DFT results

[r2SCAN molecular dynamics] fluorinated monoclinic HfO2(-111), with 18.3 F per nm², after adding 3.1 HF per nm², one impact of a neutral 25 eV Ar atom, normal incidence, aim point 0.1 Å from the highest-lying Hf, line–atom distances 0.82 Å (F, 1.7 Å above top) and 0.10 Å (Hf, at top), 0 K slab (remark: not checked against measurements; a longer run might end differently; one trajectory, not a mean): number of the slab's bonds left broken between the atoms that remain, after relaxing = 3, number of bonds formed in the slab between the remaining atoms after relaxation = 2
[PBEsol ΔSCF on r2SCAN geometries] β-gallium oxide in C2/m, monoclinic, pair made of a substitutional beryllium impurity at the gallium site and a substitutional sulfur impurity at the oxygen site, charge -1, on the Ga site with 4 O at 1.84 to 1.87 Å and the O site with 3 Ga at 1.84 to 1.94 Å, atom: Be with 3 O at 1.62 to 1.68 Å and 1 S at 2.13 Å, part of the defect (remark: such values missed their lab check, which had only other elements): ΔEB(Be 1s) relative to Be_Ga (q = -1) = -0.22 eV
[HSE] adjacent substitutional manganese (on the tungsten site) and oxygen (on the selenium site) in free-standing monolayer 2H-WSe2 (remark: such sites, shapes and spins missed their lab check): nearest-neighbor Mn–O distance in charge state -2 = 2.13 angstrom, QB(Mn) at q = -2 = 1.17 e, nearest-neighbor O–W distance in charge state -2 = 1.99 angstrom, QB(O) at q = -2 = -1.18 e
[r2SCAN+rVV10] clean Si(001)-2×1, strained by +3.0% in its plane, reaction In (adatom) + Si (top layer) → In (top layer) + Si (adatom) (an adatom's exchange into the top layer), 2.51 nm² cell (remark: not checked against measurements; a bare dimer is flat rather than buckled in some state; on this stretched face a flat dimer may be lower): reaction energy ΔE = 0.65 eV
[r2SCAN + Landauer transport] Si at the Σ13 (510)[001] symmetric tilt grain boundary in bcc W, interstitial, 3.91 solute atoms per nm² (remark: this method missed its lab check on pure metals' clean boundaries; may not be converged): segregation-induced change in GB specific resistance = 0.544 fΩ m², resistance–area product (RA) = 1.33 fΩ m², average reflection probability R = 53.9 %, specific Landauer conductance (per unit area) = 0.4048 ×10¹⁵ S/m²
[HSE06 on r2SCAN geometries] non-crystalline In-Ga oxide of metal composition In:Ga = 1:2, O atom (bonded to 1 In and 2 Ga; to 2 In and 2 Ga without the defect; 1.82 Å from the defect) at an O vacancy (charge +2; the missing O was bonded to 1 In and 2 Ga; nearest metals Ga at 2.1 Å, In at 2.1 Å, Ga at 2.2 Å, Ga at 2.6 Å and Ga at 3.4 Å) (remark: such values missed their lab check; a learned potential made the glass): ¹⁷O NMR quadrupolar coupling parameter C_Q = 4.60 MHz
[B2GP-PLYP-D3(BJ)//ωB97X-D3(BJ)] gas-phase ion-pair formation e⁻ + MeSH → SMe⁺ (rearranged) + H⁻ + e⁻, parent molecule: methanethiol (remark: not checked against measurements): thermodynamic threshold energy at 0 K = 10.95 eV
[HSE06 on r2SCAN+rVV10 geometries] wurtzite AlN co-doped with Zn (8.33% of cation sites) and Ti (8.33% of cation sites), biaxially strained (+3%) (0001) film, single Al40Zn4Ti4N48 SQS, coherent polarization reversal through the layered hexagonal phase (remark: not checked against measurements): polarisation switching barrier = 162.5 meV per formula unit
[r²SCAN] H_i near a-SiO2 on β-Ga2O3(-201), 0.1 Å into the β-Ga2O3 from interface 2, bonded to 1 O at charge +1, bonded to 1 Ga at charge -1, Fermi level at the VBM of β-Ga2O3, against H2 molecules (remark: one site in one model; its depth differs with its charge; not checked against measurements): formation energy of the -1 charge state = 3.02 eV
[r2SCAN on HSE06 geometries] wurtzite zinc oxide in P6_3mc, hexagonal, pair made of a substitutional silver impurity at the zinc site and a substitutional nitrogen impurity at the oxygen site, charge +1, spin 1/2, about Cs symmetry, nucleus: O with 4 Zn at 1.95 to 1.99 Å, 4.78 Å from the atom with the most spin, mean of 2 alike (remark: this charge is never the stable one; the ground state is unsure; in a test radical the isotropic part was over 25% off the all-electron value): ¹⁷O Fermi contact term = 4.25 MHz, A_dip(¹⁷O) (A∥ = A_iso + 2A_dip) = 1.60 MHz
[LAK on r2SCAN geometries] GaP (F-43m) with 6.25% of the Ga atoms replaced by Si (1.5×10²¹ cm⁻³), periodic dopants in charge state q = 0, undoped lattice parameters from r2SCAN, w/o SOC (remark: not checked against measurements): change in VBM energy due to doping, with the host atom cores as reference = -0.111 eV, valence-band-edge spectral weight after doping = 97 %, Si share of the VB edge = 0.7 %, dopant-induced CB edge shift (host-core reference) = -0.159 eV, Bloch spectral weight of the CB edge = 95 %, Si character of the CBM = 6.1 %
[r2SCAN molecular dynamics] rearranged form of amorphous SiO2 with OH, one impact of a neutral 25 eV Ar atom, incident along the normal, on a line that passes 1.06 Å from O 2.2 Å below the top and 1.50 Å from Si 2.4 Å below the top, slab at 0 K, depths below the host's highest atom, negative above it (remark: one trajectory, not a mean; a learned potential made the glass): projectile depth in the 1.2 fs snapshot = -1.18 angstrom, projectile depth in the 7.1 fs snapshot = -0.53 angstrom, projectile depth in the 13 fs snapshot = 0.12 angstrom, projectile depth in the 19 fs snapshot = 0.74 angstrom, projectile depth in the 22.9 fs snapshot = 1.08 angstrom, projectile depth in the 27.1 fs snapshot = 1.40 angstrom
[r²SCAN] non-crystalline Ga-Zn oxide of metal composition Ga:Zn = 5:1, Ga atom (bonded to 5 O; to 6 O without the defect; 2.43 Å from the defect) at an O vacancy with two H 2.7 and 4.2 Å away (charge +2; as one H on metal and a hydroxyl; the missing O was bonded to 3 Ga; the metals nearest to the vacant site are Ga at 2.0 Å, Ga at 2.1 Å, Ga at 2.4 Å, Ga at 2.8 Å and Ga at 3.4 Å) (remark: such values missed their lab check; a learned potential made the glass): ⁷¹Ga quadrupole coupling C_Q (eQV_zz/h) = 9.7 MHz, ηQ = 0.82
[transition-state theory on RPBE//r2SCAN+rVV10] clean β2(2×4)-reconstructed InAs(001), reaction PH2C(CH3)3(g) → PHC(CH3)3* + H* (dissociative adsorption; PHC(CH3)3 goes to the In atom and H to the As atom) at a threefold atom at the trench's edge and the dimer atom that it bears (bare In and bare As), 2.96 nm² simulation cell (remark: r2SCAN+rVV10 missed its lab check on barriers): log10 of the rate constant in s⁻¹ from the adsorbed state at 400 °C = 5.2
[r²SCAN] niobium diboride (NbB2) in P6/mmm, hexagonal, tungsten diffusion by exchange with a vacancy, Nb-site substitutional–vacancy pair, vacancy also on the Nb site (remark: not checked against measurements; the ideal crystal is unstable in this method): solute–vacancy binding energy (positive = attractive) = 0.16 eV
[ωB97M-V/SMD//B3LYP-D4] second intermediate in the aqueous cleavage of the Ti-N bond of Ti(OOH)(OH)2-NHTi(OH)3 (a cluster model of titanium nitride in peroxide) by HO2⁻ (keeping its O-O bond), 3 further explicit waters, etchant at 1 mol/L, a path on which the metal first binds the new group; at this point: with the bond whole and a new group other than water on the metal: Wiberg bond order (WBO) of the titanium–nitrogen bond to the leaving group = 0.49